Calculated properties

Task: estimate the PBEsol on r2SCAN+rVV10 geometries result for an unsupported GaN(100) film (NaCl structure, Fm-3m, 8 cation layers) (2 by 2 cell, each surface having taken up 2 H2O for every 36 Å²) (remark: not checked against measurements; it may have no barrier to the lower form; only metastable).
Answer: energy relative to the bulk wurtzite (P63mc) phase and free H2O at 0 K 698.1 meV per cation

Q: What does r2SCAN on r2SCAN+rVV10 geometries give for a free-standing (11-20) film of 10 cation layers cut from wurtzite (P63mc) AlN (with 4 H2O taken up on each face per 27 Å² cell) (remark: not checked against measurements)?
A: The energy relative to the bulk wurtzite (P63mc) phase and free H2O at 0 K is -449.2 meV per cation.

Q: What does r2SCAN on r2SCAN+rVV10 geometries give for an unsupported ZnO(100) film (NaCl structure, Fm-3m, 8 cation layers) (2 by 2 cell, each surface having taken up 4 H2O for every 36 Å²) (remark: not checked against measurements)?
A: The energy relative to the bulk wurtzite (P63mc) phase and free H2O at 0 K is 124.1 meV per cation and the energy of the crystal that it was cut from relative to the bulk wurtzite (P63mc) phase is 203.3 meV per cation.